Simulation summary

- cubic Ir3Mn4PtSn4 (P-43m): GGA-PBEsol (remark: not the ground state) formation energy per atom -0.1 eV atom⁻¹
- FeCuO (P4/nmm), sheet, 2 layers: HSE (remark: not the ground state) calculated band gap 0.0 eV
- MnFeAl2 (I-4m2), (100) surface, 7.2 Å film: r²SCAN density of states N(E) averaged over approximately EF ± 0.2 eV 0.421 states/eV per atom, spin polarisation near the Fermi level -28.25 %, largest local spin magnetic moment μ_spin 3.754 Bohr magnetons
- hexagonal Al2Pd3Y (P63/mmc), neutral interstitial C atom (C_i), relative to the pure elements, supercell of 36 atoms: HSE (remark: doubtful: it includes the strain energy of another functional's geometry) defect formation energy 1.9 eV
- triclinic BaCdO8S2 (P-1): HSE calculated band gap 6.6 eV
- GeSi2 (P-4m2), neutral Si vacancy (site 3 of 5), 48-atom cell: r²SCAN average outward displacement of the defect's nearest neighbors -0.116 Å, maximum displacement of a host atom from its unrelaxed position 0.220 Å
- rhombohedral Cd4SSe4Zn (R3m): GGA-PBEsol frequency of the lowest Γ-point optical mode (negative values denote imaginary frequencies) 25.01 1/cm
- Hf2Ru6C (Fm-3m): GGA-PBEsol density of states N(E) averaged over approximately EF ± 0.4 eV 1.016 states/eV per atom
- wurtzite InSb (P63mc), Pd atom occupying an In lattice site (PdIn), 12.5% Pd doping: r²SCAN calculated energy gap between occupied and unoccupied states 0.000 eV
- orthorhombic Cu2Ga3In3P4S4 (I222): r²SCAN mean nearest-neighbour (NN) distance of gallium for a coordination number of 4 2.348 Å
- tetragonal As2Cu2Sr (P4/nmm), (100)-oriented surface, d_slab = 6.4 Å: GGA-PBEsol surface energy γ 0.8 J m-2
- RbK2Cl3 (Immm): DFT-LDA calculated band gap 4.6 eV
- monoclinic Al3AsGa3P5 (P2), Ge atom occupying an Al lattice site (GeAl) (next to 1 As and 3 P), substituted fraction x = 1/6: PET-OMAD-S+D3(BJ) (machine-learned potential) substitution energy E_sub 1.0 eV
- rhombohedral GdKS2 (R-3m), (11-20)-oriented surface, d_slab = 8.1 Å: PBEsol+U (remark: doubtful: it includes the strain energy of another functional's geometry) surface energy γ 0.7 J m-2
- CaCo2B2N (I4/mmm): PBEsol+DMFT long-time d-shell moment in the paramagnet (maximum over sites) 0.300 Bohr magnetons, largest instantaneous d-electron local moment 1.435 Bohr magnetons, quasiparticle mass renormalization 1.569
- cubic N2Pt (Pa-3): DD-r²SCANH+SOC calculated width of the largest electronic gap close to EF 1.962 eV, calculated energy gap between occupied and unoccupied states 1.962 eV
- TiNb3 (Fm-3m), neutral Ti-on-Nb antisite (next to 8 Nb), 32-atom cell: r²SCAN+SOC density of states N(E) averaged over approximately EF ± 0.4 eV 1.600 states/eV per atom
- orthorhombic PdPtSi2 (Pmc21), (010)-oriented surface, d_slab = 12.0 Å: DFT-LDA work function φ 4.9 eV
- monoclinic Cl2H4MnO2 (C2/m): HSEsol (remark: not the ground state) calculated width of the largest electronic gap close to EF 4.910 eV, calculated energy gap between occupied and unoccupied states 4.910 eV, largest local spin magnetic moment μ_spin 4.587 Bohr magnetons
- Lu2PdCu (Pmc21): PET-OMat-S (machine-learned potential) volume 21 Å³/atom
- monoclinic Pd5Pt (C2/m), (010)-oriented surface, d_slab = 16.5 Å: optB86b-vdW work function φ 5.2 eV
- monoclinic Ba4Bi2S (C2/m), (010)-oriented surface, d_slab = 9.6 Å: HSE average nearest-neighbor distance 3.121 Å, slab thickness d between the centres of the outermost atoms 7.401 Å, shortest interatomic contact 2.923 Å
- monoclinic As2Be (P21/c), neutral interstitial As (As_i), 48-atom simulation cell, As-rich chemical potentials: SCAN+rVV10 (remark: doubtful: it includes the strain energy of another functional's geometry) defect formation energy 2.5 eV
- 6R-TaSe2 (R3m), Pt substituting for Ta (site 1 of 2), 1 in 8: r²SCAN (remark: doubtful: it includes the strain energy of another functional's geometry) substitution energy E_sub 2.0 eV
- orthorhombic Ir2Ni (Immm), (010)-oriented surface, d_slab = 12.9 Å: r²SCAN work function φ 5.5 eV
- La8Bi2As3PTe2 (C2/m): PET-OMAD-S (machine-learned potential) volume 31 Å³/atom
- cubic CoGeSn (F-43m): DFT-LDA density of states N(E) averaged over approximately EF ± 0.4 eV 0.602 states/eV per atom
- tetragonal CoIr4Ru4 (I4/mmm), (100)-oriented surface, d_slab = 8.0 Å: GGA-PBEsol work function φ 4.7 eV
- cubic Co8Li3Si4Ti (Pm-3m): PET-OMat-S (machine-learned potential) polycrystalline shear modulus in the Voigt-Reuss-Hill approximation 114.9 GPa, Young's modulus (Voigt–Reuss–Hill average) 283.9 GPa, highest Γ-point phonon frequency of the simulation cell 521.4 1/cm, energy relative to the composition-weighted average of TiCo2Si and LiCo2Si in their Fm-3m forms -26.18 meV atom⁻¹, isotropic Poisson ratio (VRH) 0.235, longitudinal wave speed cL in a polycrystal 7.205 km/s
- trigonal Hf3S5Te (P31m), neutral interstitial F atom (F_i), relative to the pure elements, supercell of 27 atoms: r²SCAN+D3(BJ)-ATM defect formation energy -1.8 eV
- trigonal Pt4S2Se5Te (P3m1): HSE06+D3(BJ) density of states N(E) averaged over approximately EF ± 0.4 eV 0.191 states/eV per atom
- WMo (Fd-3m), (111) surface, 10.9 Å film: DFT-LDA work function φ 3.9 eV